Computed values

C-substituted Pbca Hf₀.₅Zr₀.₅O₂ (antipolar orthorhombic), C/(all cations) = 12.5%, no applied stress, one SQS realization with cell contents Hf₁₄Zr₁₄C₄O₆₄ by GGA-PBEsol (remark: not checked against measurements) => E − E_Pca2_1 -14.3 meV per formula unit
antipolar orthorhombic (Pbca) HfO2 with Sn on 25% of the cation sites, stress-free, one quasi-random Hf24Sn8O64 cell by DFT-LDA (remark: not checked against measurements) => E − E_Pca2_1 -14.2 meV per formula unit
(Gd,Ta)-codoped HfO₂ in the non-polar Pbcn phase, with Gd on 6.25% and Ta on 6.25% of cation sites, no applied stress, one SQS realization with cell contents Hf₂₈Gd₂Ta₂O₆₄ by HSE06 on r2SCAN+rVV10 geometries (remark: not checked against measurements) => E − E_Pca2_1 -7.1 meV per formula unit
tetragonal (P42/nmc) HfO2 with Sc on 18.8% of the cation sites and compensating vacancies on 4.69% of the O sites, stress-free, one quasi-random Hf26Sc6O61 cell by HSE06 on r2SCAN+rVV10 geometries (remark: the same calculation in r2SCAN+rVV10 missed its lab check; the polar phase is strongly distorted; a more distorted form of the stress-free polar phase is lower; the tetragonal cell is distorted, and is tetragonal only on average; nearer to cubic than to tetragonal) => E − E_Pca2_1 -31.9 meV per formula unit
Al-doped monoclinic Hf₀.₅Zr₀.₅O₂ (P21/c) with 6.25% of cation sites doped, charge-compensating O vacancies on 1.56% of O sites and uncompensated O vacancies on a further 1.56%, no applied stress, one SQS realization with cell contents Hf₁₅Zr₁₅Al₂O₆₂ by DFT-LDA (remark: not checked against measurements) => E − E_Pca2_1 -16.8 meV per formula unit
tetragonal (P42/nmc) Hf0.5Zr0.5O2 with Sb on 18.8% of the cation sites and compensating vacancies on 4.69% of the O sites, stress-free, one quasi-random Hf13Zr13Sb6O61 cell by HSE06 on r2SCAN+rVV10 geometries (remark: the same calculation in r2SCAN+rVV10 missed its lab check; the tetragonal cell is distorted, and is tetragonal only on average) => E − E_Pca2_1 -5.0 meV per formula unit
tetragonal (P42/nmc) ZrO2 with Sc on 6.25% of the cation sites and Nb on 6.25% of the cation sites, stress-free, one quasi-random Zr28Sc2Nb2O64 cell by HSE06 on r2SCAN+rVV10 geometries (remark: the same calculation in r2SCAN+rVV10 missed its lab check) => E − E_Pca2_1 30.2 meV per formula unit
Cd-doped antipolar orthorhombic Pbca Hf₀.₅Zr₀.₅O₂ with 6.25% Cd on the cation sites and 3.12% charge-compensating O vacancies on the O sites, no applied stress, one SQS realization with cell contents Hf₁₅Zr₁₅Cd₂O₆₂ by HSE06 on r2SCAN+rVV10 geometries (remark: not checked against measurements) => E − E_Pca2_1 -13.8 meV per formula unit
antipolar orthorhombic Hf₀.₅Zr₀.₅O₂ (Pbca) with 6.25 cat.% Gd, 3.12 cat.% Ge and charge-compensating oxygen vacancies (1.56% of O sites), no applied stress, one SQS realization with cell contents Zr₁₅Hf₁₄Gd₂GeO₆₃ by r2SCAN+rVV10 (remark: not checked against measurements) => E − E_Pca2_1 -11.0 meV per formula unit
monoclinic (P21/c) ZrO2 with Dy on 6.25% of the cation sites and compensating vacancies on 1.56% of the O sites, stress-free, one quasi-random Zr30Dy2O63 cell by DFT-LDA (remark: not checked against measurements) => E − E_Pca2_1 -29.0 meV per formula unit
Mg-doped antipolar orthorhombic Pbca ZrO₂ with 6.25% Mg on the cation sites and 3.12% charge-compensating O vacancies on the O sites, no applied stress, one SQS realization with cell contents Zr₃₀Mg₂O₆₂ by r²SCAN (remark: not checked against measurements) => E − E_Pca2_1 -5.4 meV per formula unit
vacancy-compensated Mg-doped ZrO₂ (monoclinic, P21/c) with 9.38% Mg on cation sites and 4.69% vacancies on O sites, no applied stress, one SQS realization with cell contents Zr₂₉Mg₃O₆₁ by r²SCAN (remark: not checked against measurements; a more distorted form of the stress-free polar phase is lower) => E − E_Pca2_1 -42.7 meV per formula unit